The (110) face of Heusler YCu<sub>2</sub>In [Fm-3m] was studied in PBE, where its work function Φ equals 3.6 eV.